r2SCAN+rVV10 on rescaled rev-vdW-DF2 geometries predicts that C in place of one Mo atom 0.7 Å below the Mo(111) surface (C relaxes off the site) (remark: the same calculation in rev-vdW-DF2 missed its lab check on pure metals; a host atom moved far off its site; metastable, as a structure with a displaced host atom lies lower) has a formation energy of substitutional C at the Mo site with respect to CH4(g) − 2 H2(g) and Mo(s) of 2.40 eV and an E_seg (vs. equivalent site 5.2 Å deep, negative when this site is preferred) of -1.90 eV.
r2SCAN+rVV10 on rescaled rev-vdW-DF2 geometries gives O in place of one Ni atom in the top plane of the ferromagnetic Ni(100) surface (O shifts off the site during geometry optimization) (remark: the same calculation in rev-vdW-DF2 missed its lab check on pure metals) a formation energy of substitutional O from gaseous H2O, yielding H2 gas and ferromagnetic bulk Ni of -0.08 eV and an E_seg (vs. equivalent site 5.2 Å deep, negative when this site is preferred) of -3.08 eV.
BEEF-vdW on rescaled rev-vdW-DF2 geometries gives Cu in place of one Al atom 4.3 Å below the Al/Rh-terminated RhAl(110) surface (remark: the same calculation in rev-vdW-DF2 missed its lab check on pure metals) a substitution energy E_sub (Cu on the Al site, elemental solid reference states) of 1.74 eV.
RPBE on rescaled rev-vdW-DF2 geometries predicts that Al in place of one Si atom in the top plane of the Mo/Si-terminated tetragonal MoSi2(110) surface (remark: the same calculation in rev-vdW-DF2 missed its lab check on pure metals) has a substitution energy E_sub (Al on the Si site, elemental solid reference states) of -0.22 eV and an E_seg (vs. equivalent site 4.5 Å deep, negative when this site is preferred) of -0.39 eV.
BEEF-vdW on rescaled rev-vdW-DF2 geometries gives Ta in place of one Rh atom 1.2 Å below the Rh(110) surface (remark: the same calculation in rev-vdW-DF2 missed its lab check on pure metals) a substitution energy E_sub (Ta on the Rh site, elemental solid reference states) of -2.31 eV and an E_seg (vs. equivalent site 5.2 Å deep, negative when this site is preferred) of -0.19 eV.
r2SCAN+rVV10 on rescaled rev-vdW-DF2 geometries predicts that Sn incorporated at one Si lattice site in the surface plane of CoSi2(110) with mixed Co–Si termination (remark: the same calculation in rev-vdW-DF2 missed its lab check on pure metals) has a Sn-for-Si substitution energy vs. α-Sn(s) and Si(s) of 0.03 eV and an E_seg (vs. equivalent site 3.8 Å deep, negative when this site is preferred) of -1.74 eV.
BEEF-vdW on rescaled rev-vdW-DF2 geometries gives the Si-terminated C54-TiSi2(111) slab with one Ni-for-Si substitution in its top atomic layer (cell edges a₀ < b₀ < c₀) (remark: the same calculation in rev-vdW-DF2 missed its lab check on pure metals; the clean surface is partly reconstructed) a substitutional incorporation energy of Ni from its ferromagnetic elemental solid, with the displaced Si placed in solid Si of 0.76 eV and an E_seg (vs. equivalent site 4.4 Å deep, negative when this site is preferred) of 0.08 eV.
r2SCAN+rVV10 on rescaled rev-vdW-DF2 geometries predicts that As in place of one Ir atom in the top plane of the stepped Ir(211) surface (remark: the same calculation in rev-vdW-DF2 missed its lab check on pure metals) has a ΔE for host + AsH3(g) → host with As in place of one Ir + 3/2 H2(g) + Ir(s) of -2.57 eV and an E_seg (vs. equivalent site 4.6 Å deep, negative when this site is preferred) of -3.58 eV.
RPBE on rescaled rev-vdW-DF2 geometries predicts that Mo_Ru in Ru(0001) (site depth 2.1 Å) (remark: the same calculation in rev-vdW-DF2 missed its lab check on pure metals) has a substitution energy E_sub (Mo on the Ru site, elemental solid reference states) of -0.60 eV and an E_seg (vs. equivalent site 4.2 Å deep, negative when this site is preferred) of -0.39 eV.
RPBE on rescaled rev-vdW-DF2 geometries predicts that Ir substituting for one Si atom at a depth of 2.5 Å in Ni/Si-terminated NiSi(111) (shortest axis b, longest axis c, iridium relaxes out of the lattice site) (remark: the same calculation in rev-vdW-DF2 missed its lab check on pure metals; a whole plane shifted sideways, so it may depend on the slab's size) has a substitution energy E_sub (Ir on the Si site, elemental solid reference states) of 1.05 eV and an E_seg (vs. equivalent site 4.9 Å deep, negative when this site is preferred) of -0.85 eV.
rev-vdW-DF2 gives As substituting for one Ni atom at a depth of 4.2 Å in Al/Ni-terminated NiAl(110) (remark: this method missed its lab check on pure metals) a substitution energy of As for Ni (As referenced to gas-phase AsH3 minus 3/2 H2, Ni to ferromagnetic bulk Ni) of 1.87 eV.
BEEF-vdW on rescaled rev-vdW-DF2 geometries predicts that As in place of one Ni atom 0.7 Å below the Si-terminated NiSi2(111) surface (As relaxes off the site) (remark: the same calculation in rev-vdW-DF2 missed its lab check on pure metals) has a substitution energy of As for Ni (As referenced to gas-phase AsH3 minus 3/2 H2, Ni to ferromagnetic bulk Ni) of 0.43 eV and an E_seg (vs. equivalent site 3.8 Å deep, negative when this site is preferred) of -2.96 eV.
RPBE on rescaled rev-vdW-DF2 geometries predicts that a single substitutional N impurity in the surface plane of Cu(111) (N shifts off the site during geometry optimization) (remark: the same calculation in rev-vdW-DF2 missed its lab check on pure metals) has a ΔE for host + NH3(g) → host with N in place of one Cu + 3/2 H2(g) + Cu(s) of 3.19 eV and an E_seg (vs. equivalent site 4.1 Å deep, negative when this site is preferred) of -0.57 eV.